Simulation summary

At the GGA-PBEsol level, AlInB8P6Sb4 [Pm] (-2% uniaxial strain along [010]) shows an energy relative to the unstrained structure of 3.870 meV per atom and a σ_uniaxial (tensile > 0) of -3.548 GPa.

According to PET-OMat-S (machine-learned potential), CoNiAl3 [Imm2] (-0.5% biaxial strain in the (100) plane) has an energy relative to the unstrained structure of 0.465 meV per atom and a direction-averaged in-plane stress σip (positive for tension) of -1.149 GPa.